reaction C2* → 2 C* on Mo(110) precovered with 10.7 O per nm², in-plane cell area 1.12 nm² by rev-vdW-DF2 (remark: this method missed its lab check on clean surfaces' barriers; the layer has a lower arrangement that the search missed; the layer rearranges into a higher form than its reference, and a lower one may exist) → ETS − E(separately adsorbed products) 2.29 eV, transition-state energy relative to that on the clean surface, both referenced to the gas phase 0.86 eV
elementary step HCOOH* → CHOH* + O* on Cl-covered Rh(111) with 6.0 preadsorbed Cl atoms per nm², in-plane cell area 1.01 nm² by RPBE//rev-vdW-DF2 → ETS − E(separately adsorbed products) 0.82 eV, transition-state energy referenced to the vapour-phase reactant 1.90 eV, transition-state energy relative to that on the clean surface, both referenced to the gas phase 0.69 eV
reaction N2H4* → 2 NH2* on Ru(0001) precovered with 1.9 (EtCp) per nm², in-plane cell area 1.59 nm² by RPBE//rev-vdW-DF2 → ETS − E(separately adsorbed products) 2.23 eV